{"formula": "In3PSb2", "sg": "P3m1, No. 156", "case": "substitutional Cd impurity at the In site (CdIn) (next to 1 P and 3 Sb), on 1 of 12 sublattice sites", "xc": "DFT-PBE", "density of states N(E) averaged over approximately EF ± 0.4 eV [states/eV per atom]": 0.155}
{"formula": "InSc5N6", "sg": "C2/m, No. 12", "xc": "SevenNet-l3i5 (machine-learned potential)", "lowest zone-center optical phonon frequency (negative if imaginary) [cm-1]": 124.9}
{"formula": "Nb3Mo4", "sg": "C2/m", "case": "(001) surface, 14.2 Å film", "xc": "DFT (LDA)", "work function Φ [eV]": 3.4}
{"formula": "NbTiSi4", "sg": "Pmma, No. 51", "case": "(100)-oriented surface, t_film = 5.4 Å", "xc": "DFT-PBEsol", "mean nearest-neighbour (NN) spacing [angstrom]": 2.478, "film thickness measured between the outermost atomic centers [angstrom]": 3.864, "shortest interatomic distance d_min [angstrom]": 2.354}
{"formula": "AlB5As6", "sg": "Pm", "case": "neutral B vacancy (site 4 of 5), 24-atom cell, from the pure elements", "xc": "DFT-PBE", "remark": "doubtful: it includes the strain energy of another functional's geometry", "E_form [eV]": 1.3}
{"formula": "theta-Al2Cu", "sg": "I4/mcm", "case": "(101) surface, 11.3 Å film", "xc": "EAM (force field)", "surface energy [J/m2]": 1.2}
{"formula": "AlAg", "sg": "P-6m2, No. 187", "case": "(11-20)-oriented surface, t_film = 4.4 Å", "xc": "DFT-PBEsol", "work function Φ [eV]": 4.5}
{"formula": "niobium iron antimonide half-Heusler", "case": "neutral Sb monovacancy (VSb), cell size N_atoms = 24", "xc": "DFT-PBEsol", "average outward breathing displacement of the defect's nearest neighbours [angstrom]": 0.001, "greatest distance moved by any host atom [angstrom]": 0.023}
{"formula": "GeSi2N4", "sg": "Pm", "case": "O substituting for N (site 4 of 8), 1 in 16", "xc": "PBE+D3(BJ)", "remark": "doubtful: it includes the strain energy of another functional's geometry", "energy of substitution [eV]": 0.4}
{"formula": "SnPbSeTe", "sg": "R3m, No. 160", "case": "substitutional I impurity at the Te site (ITe), on 1 of 7 sublattice sites", "xc": "PET-OMat-S (machine-learned potential)", "energy of substitution [eV]": -0.1}
{"formula": "Al2ScP3", "sg": "P-6m2, No. 187", "case": "(11-20)-oriented surface, t_film = 3.6 Å", "xc": "DFT-PBEsol", "ionization potential [eV]": 5.0}
{"formula": "w-boron nitride", "case": "(11-20)-oriented surface, t_film = 12.7 Å", "xc": "TPSS", "ionization potential [eV]": 6.7}
{"formula": "MoTiS4", "sg": "P-6m2, No. 187", "case": "neutral H in an interstitial position (H_i), cell size N_atoms = 24", "xc": "PBE+D3(BJ)", "density of states N(E) averaged over approximately EF ± 0.4 eV [states/eV per atom]": 0.240}
{"formula": "SnSi5", "sg": "P-3m1, No. 164", "case": "substitutional B impurity at the Si site (BSi) (site 4 of 5), on 1 of 30 sublattice sites", "xc": "DFT (LDA)", "density of states N(E) averaged over approximately EF ± 0.4 eV [states/eV per atom]": 0.077}
{"formula": "Ni3Sn-type CdMg3", "case": "(0001)-oriented surface, t_film = 5.1 Å", "xc": "PET-OMat-S (machine-learned potential)", "surface energy [J/m2]": 0.5}
{"formula": "V2NbSi6", "sg": "C222, No. 21", "xc": "DFT-PBE", "average volume per atom [A^3/atom]": 14}
{"formula": "ZrGeSi", "sg": "F222, No. 22", "xc": "DFT-PBEsol", "average volume per atom [A^3/atom]": 17}
{"formula": "Sn3GeS4Se4", "sg": "P-3m1", "xc": "DFT-HSE06", "theoretical widest band gap in the vicinity of the Fermi level [eV]": 0.871, "theoretical E_gap (HOMO-LUMO) [eV]": 0.871}
{"formula": "BiSbTe3", "sg": "R3m, No. 160", "xc": "PBE+D3(BJ)", "Hill shear modulus [GPa]": 24.50, "Young's modulus E in the Hill approximation [GPa]": 60.70, "elastic tensor component C11 [GPa]": 78.09, "elastic tensor component C12 [GPa]": 18.42, "elastic tensor component C13 [GPa]": 27.39, "elastic tensor component C33 [GPa]": 50.36}
{"formula": "ZrHf3O8", "sg": "Amm2, No. 38", "case": "neutral O monovacancy (VO) (site 4 of 6), 24-atom cell, chemical potentials of the pure elements", "xc": "DFT-PBE", "E_form [eV]": 5.9}
{"formula": "HfZr2Ti5N4", "sg": "Amm2", "xc": "DFT-PBE", "remark": "doubtful: it includes the strain energy of another functional's geometry", "mixing energy relative to Zr3Ti5N4 and Hf3Ti5N4 in the Amm2 structure [meV per atom]": 0.909}
{"formula": "AuAlNb6", "sg": "Pm-3, No. 200", "xc": "DFT-PBEsol", "remark": "doubtful: the cell and its end members may not have kept one structure", "mixing energy relative to Nb3Au and Nb3Al in the Pm-3n structure [meV per atom]": -3.469}
{"formula": "CuPt-ordered Ga2PAs", "sg": "R3m, No. 160", "case": "(11-20)-oriented surface, t_film = 6.0 Å", "xc": "HSE06@PBE", "ionization potential [eV]": 5.6}
{"formula": "SnMg2SiN4", "sg": "P2_1, No. 4", "xc": "DFT-PBE", "reciprocal of the direction-averaged inverse hole effective mass [m_e]": 1.855}
{"formula": "GaNiTi", "sg": "P-62m, No. 189", "case": "(10-10)-oriented surface, t_film = 17.4 Å", "xc": "PW91", "work function Φ [eV]": 3.9}
{"formula": "InScLi2O4", "sg": "I-4m2, No. 119", "case": "(100)-oriented surface, t_film = 10.6 Å", "xc": "DFT-PBEsol", "mean nearest-neighbour (NN) spacing [angstrom]": 2.100, "film thickness measured between the outermost atomic centers [angstrom]": 8.847, "shortest interatomic distance d_min [angstrom]": 2.010}
{"formula": "Al4Ni3CoMn4Si4", "sg": "P-43m, No. 215", "xc": "PET-OMat-S (machine-learned potential)", "mixing energy relative to MnCoAlSi and MnNiAlSi in the F-43m structure [meV per atom]": -8.103}
{"formula": "RuCo3", "sg": "P6_3/mmc, No. 194", "case": "(0001)-oriented surface, t_film = 8.0 Å", "xc": "DFT-PBEsol", "DOS spin polarization near EF [%]": -1.12, "largest single-site spin moment (m_max) [Bohr magnetons]": 1.575}
{"formula": "wurtzite indium antimonide", "case": "(11-20)-oriented surface, t_film = 7.0 Å", "measured": "InSb (F-43m): ionisation energy = 4.8 eV (sum of gap and electron affinity)", "xc": "DFT (LDA)", "ionization potential [eV]": 5.1}
{"formula": "SnGeO4", "sg": "Cmmm, No. 65", "case": "(010)-oriented surface, t_film = 6.6 Å", "xc": "SCAN", "ionization potential [eV]": 8.1}
{"formula": "MgCa3F8", "sg": "Pm-3m, No. 221", "xc": "DFT-PBEsol", "low-frequency dielectric constant": 10}
{"formula": "YScN2", "sg": "P4/nmm", "case": "(100) surface, 5.0 Å film", "xc": "DFT-PBE", "surface energy [J/m2]": 2.5}